| formula | symmetry | system | method | remark | result |
|---|---|---|---|---|---|
| CH3OH adsorbed on Rh(211) precovered with 1.7 hfac per nm² | - | 1.78 nm² cell, hfac: hexafluoroacetylacetonate | r²SCAN+rVV10//rev-vdW-DF2 | the same calculation in rev-vdW-DF2 missed its lab check on clean surfaces; the layer has a lower arrangement that the search missed; the search may have missed a lower arrangement of the layer; the slab's lower magnetic state isn't used; the clean surface's cell may differ in width | adsorption energy relative to that on the clean surface (positive = destabilized) -0.41 eV |
| amorphous In-Ga-O with In:Ga = 1:2 | - | O atom (bonded to 3 Ga at 1.85 to 1.91 Å), non-defective cell, melt-quench realization 8 | LAK on r²SCAN geometries | such values missed their lab check; a learned potential made the glass | ¹⁷O QCC (C_Q) 5.77 MHz |
| 4H-SiC | P63mc | Ag on Si's site, 4H polytype, charge -3, on the Si site with 4 C at 1.88 to 1.89 Å, atom: Si with 4 C at 1.79 to 1.91 Å, 3.2 Å from the defect | r²SCAN ΔSCF | such values missed their lab check; the frozen core may make Si's shifts 10 to 20% too large | silicon 2p core-electron binding energy minus its value at the same site in the defect-free lattice -1.45 eV; ΔE_B(Si 2p) relative to the perfect-crystal Si site average -1.43 eV; initial-state Si 2p binding-energy shift with respect to the corresponding site in the pristine crystal -1.42 eV; core-hole screening component of the silicon 2p XPS chemical shift vs. the same crystallographic site in the defect-free crystal -0.03 eV |
| amorphous In-Zn-O with In:Zn = 2:1 | - | O atom (bonded to 2 In and 2 Zn; 2.84 Å from the defect) at interstitial H (charge +1; as a hydroxyl; nearest metals Zn at 2.4 Å, In at 2.5 Å, In at 2.6 Å, In at 2.7 Å and Zn at 2.8 Å) | HSE06 on r²SCAN geometries | such values missed their lab check; a learned potential made the glass | ¹⁷O QCC (C_Q) -1.68 MHz |
| Ru(0001)-(2×2) with 0.25 ML of O in hcp sites | - | surface Ru atom (bonded to 9 Ru, and to Cl of the adsorbate; 1.2 Å below the adsorbate-free surface's top heavy atom; one of 2 alike) beside intact adsorbed AlMeCl2, adsorbed at an areal density of 0.99/nm² | r²SCAN on r²SCAN+rVV10 geometries | - | Bader charge on Ru in the ground state 0.08 e; Bader charge of Ru with the core hole (hole charge included) -0.20 e |
| aqueous species CrI(H2O)5²⁺ | - | spin-3/2 octahedral complex | B3LYP-D4/C-PCM with 12 explicit outer waters | - | d_avg(Cr–I) 2.752 Å; average chromium–water bond length 2.007 Å; hydrogen-bond number N_HB (donor: solute, acceptor: outer waters) 9; hydrogen-bond number N_HB (donor: outer waters, acceptor: solute) 2 |
| orthorhombic hafnia | Pca21 | O self-interstitial complexed with a Ti-on-Hf substitution, charge -1, spin 1/2, about C1 symmetry, nucleus: Hf with 8 O at 2.05 to 2.39 Å, 4.37 Å from the atom with the most spin | PBEsol on HSE06 geometries | this charge is never the stable one; the electron may be partly the host's own; the isotropic part lacks core polarization | A_iso(¹⁷⁷Hf) 0.29 MHz; axial part (A∥ − A_iso)/2 of the ¹⁷⁷Hf hyperfine tensor 2.55 MHz |
| amorphous In-Ga-Zn-O (In:Ga:Zn = 1:1:2) | - | In atom (bonded to 5 O at 2.07 to 2.19 Å), non-defective cell, melt-quench realization 8 | LAK on r²SCAN geometries | such values missed their lab check, which had only other elements; a learned potential made the glass | ¹¹⁵In nuclear quadrupole coupling constant (C_Q) -172 MHz |
| the reaction SiCl2CH3* → CH3* + SiCl2* on Si/Ti-terminated Ti5Si3(0001) | - | - | rev-vdW-DF2 | this method missed its lab check; the program warned about an electronic state | activation barrier relative to the adsorbed reactant 1.71 eV |
| CH3C(CH)C(CH2)CH3* → CH3C(CH)C(CH)CH3* + H* on Al/Ru-terminated RuAl(110) | - | - | rev-vdW-DF2 | this method missed its lab check | activation barrier relative to the adsorbed reactant 0.41 eV |
| 2×1-reconstructed (100) face of silicon with one hydrogen atom chemisorbed on every dimer atom | - | band of the bend of CH bonded to two C (the lower in wavenumber of 2 such; 2 modes per cell) at the reacting site after the step Si-H* + Ir(acac)3 → Si-Ir(acac)2* + Hacac, A_cell = 1.2 nm² | rev-vdW-DF2 | the product may have lower forms | intensity-weighted mean harmonic frequency 768 1/cm |
| wurtzite AlN | P63mc | Zr on Al's site next to a vacancy of N, charge 0, spin 1, about Cs symmetry, nucleus: N with 4 Al at 1.87 to 1.91 Å, 3.56 Å from the atom with the most spin, mean of 2 alike | r²SCAN on HSE06 geometries | - | Voronoi spin population of the atom 0.062 electrons |
| zinc-blende CdTe | F-43m | Nb on Cd's site, net spin 1 μB at charge +2 and 2 μB at charge +1 | r²SCAN | one charge would lose its carrier to a band; such energies were too low in their lab check | vertical emission energy for radiative capture of an electron by the defect in charge state +2 0.95 eV; Franck-Condon photoionization energy for hole release from charge +2 0.22 eV |
| reaction Ni(Me-amd)2* → Ni(CH3NC(CH3)NCH2)(Me-amd)* + H* on Ni/Si-terminated NiSi(111) precovered with 3.9 I per nm² | - | 1.54 nm² cell, Me-amd: N,N'-dimethylacetamidinate | harmonic transition-state theory on rev-vdW-DF2 | this method missed its lab check on clean surfaces' barriers; the surface itself rearranges; the layer rearranges into a higher form than its reference, and a lower one may exist; an adsorbed state may be short-lived; it may split as it lands; the barrier may be far too high, as the path may not begin at the reactant's lowest pose; may be too fast, as any rise to the separated fragments isn't counted | log10 k_f(200 °C) in s⁻¹ 0.0; log10 k_f(300 °C) in s⁻¹ 2.2; log10 k_f(400 °C) in s⁻¹ 3.7 |
| single Zn adatom on θ-TaN(0001), with a full layer of NH in the places of the next N | - | - | r²SCAN+rVV10 | this method missed its lab check on metal adatoms; the program warned about an electronic state; the slab's magnetism may be an artefact; an idealized termination | ΔE_ads from the free atom (negative = exothermic) -0.219 eV |
| bare, unpassivated amorphous InGaZnO4 | - | C atom (in a molecule with no bond to the surface; bonded to 3 H and Si; C-Si 1.86 Å; one of 3 alike) of intact adsorbed SiMe4, adsorbed at an areal density of 0.86/nm² | r²SCAN ΔSCF on r²SCAN+rVV10 geometries | its lab check passed, but had no case like this; one small patch, and a learned potential made the glass | E_B(C 1s) (adsorbate-free surface E_vac = 0, calibrated to one experimental line) 290.16 eV |
| hydroxylated α-Al2O3(0001) (15.3 bridging OH/nm²) | - | band of the antisymmetric deformation of CH3 bonded to Si (6 modes per cell) at the reacting site before the step O-SiMe3* + TiCl4 → O-TiCl3* + SiMe3Cl (earlier: SiMe3(NMe2) binds at O-H and loses NMe2 as HNMe2), A_cell = 1.4 nm² | r²SCAN+rVV10 | not checked against measurements | I_IR per cell (E ⊥ surface) 9.4 km/mol |
| nitrogen interstitial in the subsurface region of Mo(100) | - | areal nitrogen concentration 1.3 nm⁻², lowest-energy configuration with the atom 2.15–4.3 Å below the surface | r²SCAN+rVV10 on rescaled rev-vdW-DF2 geometries | the same calculation in rev-vdW-DF2 missed its lab check on pure metals | nitrogen absorption energy (gas reference: NH3 minus 3/2 H2, negative for exothermic uptake) 1.13 eV |
| 2H-CdSe (P6₃mc) with Br substituting for 1.39% of the Se, 2.4×10²⁰ cm⁻³ | - | periodic impurity array (q = 0), undoped r2SCAN+rVV10 latt. params., w/o SOC | r²SCAN | not checked against measurements | electron Fermi energy referenced to the conduction band edge 0.806 eV |
| Mn-doped zinc-blende ZnO (25% of cations replaced) | - | σ = 0, single SQS configuration, Zn36Mn12O48 | r²SCAN | not checked against measurements; an electronic state is unsure; a structure has almost no gap, so the k-mesh may be too coarse | relative energy with respect to the wurtzite phase 16.9 meV per formula unit |
| cubic titanium mononitride | Fm-3m | S randomly substituted for N, 2.9 defects per 100 lattice sites, i.e. 6% of the N sublattice, static lattice, directionally averaged | LDA + Kubo-Greenwood on PBEsol geometries | - | electrical resistivity in the T → 0 limit 19.6 μΩ·cm; concentration-normalised residual resistivity of the defects 6.8 μΩ cm per % of sites |
| gaseous Nb(tBu)Cl4⁺ | - | doublet, in loosely held pieces, cation of: (tert-butyl)tetrachloroniobium | ωB97X-D3(BJ) | - | zero-point energy correction 3.368 eV |
| Co substituting for Ni at the Σ5 (210)[001] symmetric tilt grain boundary in fluorite NiSi2 | - | energetically preferred site, 1.30 nm² of boundary area per solute atom | r²SCAN | - | closest Co-Si separation at the solute atom 2.26 Å; QTAIM charge of the Co solute -1.00 e; Co solute Voronoi volume 10.7 Å3 |
| gas-phase oxidative addition Ru(chd)(CO)2 + PH3 → RuH(PH2)(chd)(CO)2 | - | chd: 1,3-cyclohexadiene | ωB97M-V//ωB97X-D3(BJ) | - | Eckart tunneling coefficient of the highest-lying transition state at 100 °C 1; Eckart tunneling coefficient of the highest-lying transition state at 200 °C 1; Eckart tunneling coefficient of the highest-lying transition state at 300 °C 1; Eckart tunneling coefficient of the highest-lying transition state at 400 °C 1 |
| aqueous [Pb(C2O4)(OH)(H2O)]⁻ ion | - | distorted seesaw, singlet, ligand bound by 2 carboxyl O; ligand, in any protonation state: oxalate | B3LYP-D4/C-PCM with no outer waters | - | minimum Pb–O_carboxyl bond distance 2.423 Å; longest bond distance between Pb and a carboxyl O of the ligand 2.433 Å; length of the Pb–O(H) bond 2.240 Å; bond length R(Pb–OH₂) 2.784 Å |
| gas-phase adduct of ScBr2I with HI preceding protonolysis to ScBrI2 and HBr | - | calculated as a singlet | r²SCAN-D4//ωB97X-D3(BJ) | not checked against measurements | enthalpy relative to the separated reactants at 298 K -57.2 kJ mol⁻¹ |
| CdTe (F-43m) at a substitutional Br doping level of 9.0×10²⁰ cm⁻³ (Te-site dopant fraction x = 6.25%) | - | periodic impurity array (q = 0), undoped r2SCAN+rVV10 latt. params., w/o SOC | LAK on r²SCAN geometries | the same calculation in HSE06 missed its lab check; the sampled k-points may miss some valleys | electron optical mass 0.372 m₀; unscreened plasma frequency 1.83 eV |
| rutile (titania) | - | Na-on-Ti substitution | DD-RSH-CAM | - | transition level (+/−) above E_v 1.07 eV; transition level (+/−) below E_c 3.04 eV; transition level (−/3−) above E_v 1.15 eV; transition level (−/3−) below E_c 2.96 eV |
| α-cristobalite SiO2(101) with 4.9 Q³ silanols/nm² | - | N atom (in C8H12HfNO2; bonded to 2 C and Hf) of the adsorbed product of the step O-Hf(C5H5)(NMe2)2* + HCOOH → O-Hf(C5H5)(NMe2)(O2CH)* + HNMe2 (earlier: HfCp(NMe2)3 binds at O-H and loses NMe2 as HNMe2), adsorbed at an areal density of 0.61/nm² | HSE06 ΔSCF on r²SCAN+rVV10 geometries | not checked against measurements; the product may have lower forms | core-level shift of N 1s, referenced to N bonded to 2 C and Hf in isolated HfCp(NMe2)3, mean of 3 such atoms 0.31 eV |
| reaction Hf(NH2)CpCl3* + H* → Hf(NH2)CpCl2* + HCl* on Hf/N-terminated HfN(100) | - | - | harmonic transition-state theory on RPBE//rev-vdW-DF2 | a reactant or product has no intact minimum | common logarithm of the rate constant of the forward reaction in s⁻¹ per site, at 200 °C and unit coverages -26.5; common logarithm of the rate constant of the forward reaction in s⁻¹ per site, at 300 °C and unit coverages -19.6; common logarithm of the rate constant of the forward reaction in s⁻¹ per site, at 400 °C and unit coverages -14.8 |
| amorphous Si3N4 with 4.3 NH2 and 4.3 NH per nm² | - | etch step (*N)Si(OH)3 + H2O(g) → *NH + Si(OH)4(g) (H2O breaking the last Si-N back bond; once the site has reacted with 2 H2O), at the Si that starts bonded to O at 1.62, O at 1.64, O at 1.64 and N at 1.75 Å, whose 1.75 Å bond breaks, 1.16 nm² cell | transition-state theory on rev-vdW-DF2//r²SCAN+rVV10 | r2SCAN+rVV10 missed its lab check on barriers; its edge-sharing tetrahedra may be unusually reactive; one patch of a glass that a learned potential made; one site of one small amorphous model; the surface is metastable, as it has a lower form | log10(k/s⁻¹) for barrier crossing from the adsorbed state at 25 °C -13.6; log10(k/s⁻¹) for barrier crossing from the adsorbed state at 250 °C -2.6; log10(k/s⁻¹) for barrier crossing from the adsorbed state at 600 °C 3.3 |
| aqueous reaction of the OH⁻ ion with TiF3-NHTi(OH)3 (a model cluster for the oxidised surface of titanium nitride) that breaks the Ti–N bond | - | 3 additional explicit water molecules, 1 M etchant, hydrolysis | B3LYP-D4/C-PCM | this method missed its lab check; rough, as its top isn't a saddle; the metal has fewer neighbors than in many solids, so may react far more easily than its film; the metal may hold too few waters; ωB97M-V's barriers on metals are below measured ones; forms with a further bridge, which can be much lower, were left out | free energy difference at 25 °C between the two points that fix the ωB97M-V barrier (upper minus lower) 7.5 kJ mol⁻¹ |